Task: estimate the HSE06 result for the (100) surface of CaCo2Si2 (I4/mmm) (7.7 Å film) (remark: doubtful: it includes the strain energy of another functional's geometry).
Answer: specific surface energy 2.04 J m⁻²

Task: estimate the PBEsol result for W on the Au site (next to 9 Au and 3 Sn) in Au<sub>5</sub>Sn (R32) (substituted fraction x = 1/20).
Answer: density of states within about 0.4 eV of the Fermi energy 0.387 states/eV per atom

Task: estimate the r2SCAN result for the (11-20) surface of ordered Hf<sub>0.5</sub>Ti<sub>1.5</sub>BiP (P3m1) (9.2 Å thick).
Answer: workfunction 4.22 eV

Task: estimate the r2SCAN result for the (100) surface of Cs<sub>2</sub>SnBr<sub>4</sub>I<sub>2</sub> (I4/mmm) (15.9 Å thick).
Answer: specific surface energy 0.10 J m⁻²

Q: What does AM05 give for neutral Ga on the Y site in Y<sub>3</sub>RhGa<sub>3</sub>Si<sub>2</sub> (P31m) (27-atom supercell)?
A: The density of states within about 0.4 eV of the Fermi energy is 0.350 states/eV per atom.

Task: estimate the PET-MAD-S 1.6 (machine-learned potential) result for a neutral Pt vacancy defect (8-fold site) in Ca<sub>2</sub>TaPt<sub>3</sub>Ge<sub>4</sub> (P-4m2) (30-atom simulation cell, with respect to the elemental phases).
Answer: energy of formation 2.83 eV

Task: estimate the SevenNet-l3i5+D3(BJ) (machine-learned potential) result for orthorhombic GdScO<sub>3</sub>.
Answer: bulk modulus 164 GPa

Q: What does r2SCAN give for neutral interstitial C in Ta<sub>3</sub>MoC<sub>2</sub> (P3m1) (24-atom supercell)?
A: The maximum host-atom displacement is 0.131 Å.

Q: What does HSE06 give for a neutral Y vacancy (next to 3 P and 3 S) in Y8CP3S4 (R-3m) (32-atom cell, from the pure elements) (remark: doubtful: it includes the strain energy of another functional's geometry)?
A: The energy of formation is 3.36 eV.

Task: estimate the PBEsol result for a neutral Ar interstitial in CaMnGe2O7 (C2) (33-atom cell, from the pure elements) (remark: doubtful: the cell, or its vacuum, may be too small for this result).
Answer: energy of formation 3.72 eV

Task: estimate the HSE06 result for the (11-20) surface of InAuCuBi (P3m1) (4.3 Å thick) (remark: doubtful: it includes the strain energy of another functional's geometry).
Answer: specific surface energy 0.66 J m⁻²

Q: What does HSE12 give for the (10-10) surface of KCrS<sub>2</sub> (P-3m1) (6.2 Å thick)?
A: The ionization energy is 5.32 eV.

Q: What does LDA give for the (10-10) surface of Sc<sub>3</sub>ZnGa<sub>3</sub>Ge<sub>2</sub> (P-62m) (5.9 Å thick)?
A: The workfunction is 3.58 eV.

Task: estimate the r2SCAN result for the (100) surface of Ir<sub>3</sub>Ni (I4/mmm) (5.6 Å thick).
Answer: specific surface energy 2.98 J m⁻²

Q: What does r2SCAN give for C substituting for O (site 1 of 4) in Ba2ZnO3 (C2/c) (1 in 12)?
A: The net spin magnetic moment per cell is 2 μ_B and the largest on-site spin moment is 1.038 μ_B.

Q: What does PBEsol give for ScAlTaNbO<sub>8</sub> (Cm)?
A: The heat of formation is -3.08 eV atom⁻¹.

Task: estimate the r2SCAN+D3(BJ)-ATM result for P on the O site (site 1 of 2) in LuH<sub>2</sub>O<sub>2</sub>Cl (Pnma) (substituted fraction x = 1/16).
Answer: net spin magnetic moment per cell 1 μ_B

Q: What does r2SCAN give for a neutral Cm vacancy defect in CmPd<sub>3</sub> (Pm-3m) (32-atom cell, under curium-rich conditions) (remark: doubtful)?
A: The energy of formation is 5.74 eV.

Task: estimate the HSE06 result for B on the Ga site (site 2 of 2) in ordered Ga<sub>0.75</sub>Al<sub>0.25</sub>P<sub>0.5</sub>Sb<sub>0.5</sub> (Cmm2) (substituted fraction x = 1/12).
Answer: computed largest spacing between adjacent energy levels near the Fermi level 0.899 eV and computed highest occupied to lowest unoccupied eigenvalue gap 0.899 eV

Task: estimate the r2SCAN+rVV10 result for Zr on the Ti site in TiNb<sub>3</sub>C<sub>2</sub>As<sub>2</sub> (P3m1) (substituted fraction x = 1/4).
Answer: density of states within about 0.4 eV of the Fermi energy 0.293 states/eV per atom

Task: estimate the MEAM (force field) result for MnFe<sub>3</sub>Ni<sub>6</sub> (P2<sub>1</sub>/m).
Answer: bulk modulus 176 GPa

Task: estimate the HSE06 result for Tl on the In site in In<sub>2</sub>Ga<sub>3</sub>AlSb<sub>6</sub> (P-4m2) (doped with 25% thallium).
Answer: computed largest spacing between adjacent energy levels near the Fermi level 0.455 eV and computed highest occupied to lowest unoccupied eigenvalue gap 0.455 eV

Q: What does MACE-MPA-0 (machine-learned potential) give for Si on the O site in 2H-ScCuO<sub>2</sub> (substituted fraction x = 1/16)?
A: The substitution energy E<sub>sub</sub> is 6.28 eV.

Task: estimate the LDA result for the (10-10) surface of Pb2Sn2S3Se (R-3m) (4.8 Å film).
Answer: ionization energy 4.69 eV

Task: estimate the r2SCAN+rVV10 result for P substituting for O (site 2 of 8) in Hf3ZrO8 (Pm) (1 in 16).
Answer: net spin magnetic moment per cell 1 μ_B and largest on-site spin moment 0.421 μ_B

Task: estimate the r2SCAN+SOC result for Cd on the Ga site (next to 6 Mg and 3 Sc) in MgScGa (P31m) (substituted fraction x = 1/9).
Answer: density of states within about 0.4 eV of the Fermi energy 0.348 states/eV per atom

Task: estimate the GW (G0W0 from r2SCAN) result for a two-dimensional (2D) nanosheet of In<sub>2</sub>GaTeSe<sub>2</sub> (Cm) (1-layer).
Answer: computed band-gap energy 2.95 eV

Q: What does r2SCAN give for neutral B on the Al site in AlBN<sub>2</sub> (R3m) (64-atom supercell)?
A: The mean outward displacement of first-shell atoms from the defect site is -0.189 Å and the maximum host-atom displacement is 0.191 Å.

Task: estimate the r2SCAN result for In on the Rh site in Ti<sub>2</sub>Rh (I4/mmm) (doped with 5.56% indium).
Answer: length of lattice vector a 3.061 Å, lattice parameter c 9.841 Å, average distance from the dopant site to its 8 nearest neighbors 2.766 Å and relative variation of the volume per atom 1.105 %

Q: What does r2SCAN give for NaSrBO<sub>3</sub> (P2<sub>1</sub>/c)?
A: The length of lattice vector a is 5.320 Å, the cell parameter along the b axis is 9.239 Å and the lattice parameter c is 6.034 Å.

Q: What does BEEF-vdW give for cubic Cs2NaAlF6 (Fm-3m)?
A: The computed E<sub>g</sub>^dir is 7.157 eV.

Q: What does PBEsol give for the (11-20) surface of HfNbWC<sub>3</sub> (P3m1) (6.3 Å thick)?
A: The workfunction is 3.94 eV.